Computed values

At the HSE06 ΔSCF on r2SCAN+rVV10 geometries level, an F atom (bonded to Hf of the surface) of reacted NF3 (split into FNO (with O from the slab, with no bond to the surface) and 2 × F (on Hf)) on hydroxylated m-HfO2(-111) termination (per nm²: 2.3 terminal OH, 2.3 μ-OH, 2.3 H2O) (coverage 0.76 per nm²) (remark: not checked against measurements; other products may be lower) shows a chemical shift ΔE_b of the fluorine 1s binding energy relative to fluorine bonded to nitrogen in NF3 vapour of -6.35 eV.

At the r2SCAN ΔSCF on r2SCAN+rVV10 geometries level, an F atom (bonded to 3 Co of the surface; one of 2 alike) of the adsorbed product of the step WF5* → WF4* + F* (earlier: WF6 dissociates at its bond to F) on clean Co(0001) (coverage 1.19 per nm²) (remark: not checked against measurements; the product may have lower forms) shows a ΔBE(F 1s) vs. F bonded to W in WF6(g) (adsorbate-free surface work function Φ added) of -4.63 eV, a F 1s BE shift, initial-state part (adsorbate-free surface WF added, reference: F bonded to W in gas-phase WF6) of -1.51 eV and a F 1s BE shift due to final-state effects, referenced to F bound to W in WF6 vapor (WF of the adsorbate-free surface added to the BE) of -3.12 eV.